| Crystal | Space group | System | Method | Mean ε_trans [%] |
|---|---|---|---|---|
| tantalum(IV) sulfide | No. 166 | uniaxial [0001] strain of +1% | r2SCAN+D3(BJ) | -0.039 |
| Mg4Sc5Ni | No. 123 | uniaxial [001] strain of +2% | r²SCAN | -0.665 |
| Sc2InSe | No. 166 | uniaxial [11-20] strain of +1.5% | r²SCAN | -0.471 |
| Be3CdHg3S7 | No. 160 | uniaxial [0001] strain of -0.5% | r²SCAN | 0.192 |
| Na4HgP2 | No. 166 | uniaxial [0001] strain of +1.5% | PBEsol | -0.257 |
| tetragonal strontium hafnate | - | uniaxial [110] strain of -0.75% | HSE06 | 0.132 |
| TiRh4ZnCdAl | No. 99 | uniaxial [001] strain of +1% | r²SCAN | -0.355 |
| Pb4CdS3Se2 | No. 139 | uniaxial [001] strain of +2.4% | HSE06 | -0.108 |
| Mn2AgAl3 | P4/mmm | -1.5% uniaxial strain along [001] | PBEsol | 0.539 |
| TlCu2InCl6 | No. 148 | uniaxial [11-20] strain of -0.75% | HSE06 | 0.352 |
| α-molybdenum diboride | No. 191 | uniaxial [1-100] strain of -0.5% | r²SCAN | 0.145 |
| Hf2PdNi3Al2 | No. 156 | uniaxial [11-20] strain of -1% | r²SCAN | 0.335 |
| Ag12NiIn3 | P4/mmm | -2.4% uniaxial strain along [001] | r²SCAN | 1.162 |
| h-boron nitride | - | uniaxial [1-100] strain of -2.4% | r2SCAN+rVV10 | 0.164 |
| hafnia | No. 137 | uniaxial [110] strain of -1.6% | HSE06 | 0.336 |
| BaCuAg2In | No. 107 | uniaxial [001] strain of +1.5% | r²SCAN | -0.573 |
| Y6IrO12 | No. 148 | uniaxial [0001] strain of +4.5% | r²SCAN | -1.153 |
| RuZrNbN2 | R3m | -1% uniaxial strain along [0001] | r²SCAN | 0.253 |
| CdB2O4 | I4/m | -3.6% uniaxial strain along [001] | HSE06 | -0.041 |
| Hf4SnS7Se3 | No. 156 | uniaxial [11-20] strain of +2.4% | HSE06+D3 | -0.446 |
| ordered W0.5Mo0.5S1.25Te0.75 | No. 156 | uniaxial [11-20] strain of -2.4% | r2SCAN+D3(BJ) | 0.432 |
| Nb2MoSe4Te2 | P3m1 | -0.5% uniaxial strain along [1-100] | r2SCAN+rVV10 | 0.115 |
| BaMgAgGa | No. 160 | uniaxial [0001] strain of +1.2% | r²SCAN | -0.168 |
| Ba3SrNb2O9 | No. 164 | uniaxial [11-20] strain of +1.2% | r²SCAN | -0.406 |